DFT results

Be(HCO3)2 (001) surface (C2/c, monoclinic) by r2SCAN meta-GGA -> semi-local DFT ionization potential (IP) 8.34 eV, EA (semi-local DFT) 1.41 eV
Th3HfO8 (Pm-3m), (111) surface by r2SCAN+rVV10 (remark: the crystal distorts in a learned potential) -> semi-local DFT ionization potential (IP) 6.31 eV, EA (semi-local DFT) 2.60 eV
Al2TeO6 (P42/mnm), (101) surface by r2SCAN+rVV10 (remark: about 1.1 eV more on a face of like energy) -> semi-local DFT ionization potential (IP) 7.37 eV, EA (semi-local DFT) 4.28 eV
CaV2O6 (001) surface (I4/mmm, tetragonal) by r2SCAN+rVV10 -> semi-local DFT ionization potential (IP) 8.19 eV, EA (semi-local DFT) 7.32 eV
YHfTaO6 (001) surface (P21/c, monoclinic), against: SiC by r2SCAN meta-GGA (remark: about 0.5 eV less on a face of like energy) -> semi-local DFT ionization potential (IP) 7.76 eV, EA (semi-local DFT) 2.90 eV
InO(OH) (Pmn21, orthorhombic), (010) surface plane by r2SCAN+rVV10 (remark: about 1.2 eV more on a face of like energy) -> semi-local DFT ionization potential (IP) 5.58 eV, EA (semi-local DFT) 2.90 eV
Cs4Rb10Si4Te3F24 (0001) surface (R-3m, rhombohedral) by r2SCAN meta-GGA (remark: about 0.4 eV more on a face of like energy) -> semi-local DFT ionization potential (IP) 2.77 eV, EA (semi-local DFT) 0.23 eV
La2SiF2 (P-3m1), (0001) surface by r2SCAN+rVV10 -> semi-local DFT ionization potential (IP) 2.52 eV, EA (semi-local DFT) 2.24 eV
Ba2SrBeO4 (001) surface (C2/c, monoclinic), atoms: as cut by r2SCAN+rVV10 -> semi-local DFT ionization potential (IP) 2.18 eV, EA (semi-local DFT) -1.10 eV
ZnSeCl (0001) surface (P-3m1, trigonal) by r2SCAN+rVV10 (remark: about 1.4 eV less on a face of like energy; the crystal distorts in a learned potential) -> semi-local DFT ionization potential (IP) 8.25 eV, EA (semi-local DFT) 6.78 eV
Tl2BaSiS4 (100) surface (P21/c, monoclinic) by r2SCAN+rVV10 -> semi-local DFT ionization potential (IP) 5.27 eV, EA (semi-local DFT) 2.61 eV
Rb3BO3 (0001) surface (R-3c, rhombohedral) by r2SCAN meta-GGA -> semi-local DFT ionization potential (IP) 1.33 eV, EA (semi-local DFT) -0.87 eV
GaAlGe2Se2 (R3m), (0001) surface, against: TiO2 by r2SCAN+rVV10 (remark: from the mean of two unlike faces) -> semi-local DFT ionization potential (IP) 4.88 eV, EA (semi-local DFT) 3.90 eV
Ga3O4F (P-3), (0001) surface by r2SCAN+rVV10 -> semi-local DFT ionization potential (IP) 9.29 eV, EA (semi-local DFT) 5.58 eV
Cs6ZrTeF8 (110) surface (Fm-3m, cubic) by r2SCAN+rVV10 (remark: about 1.5 eV more on a face of like energy; the crystal distorts in a learned potential) -> semi-local DFT ionization potential (IP) 2.02 eV, EA (semi-local DFT) 0.09 eV
BaTiN2 (010) surface (Pbca, orthorhombic) by r2SCAN+rVV10 -> semi-local DFT ionization potential (IP) 1.89 eV, EA (semi-local DFT) 0.01 eV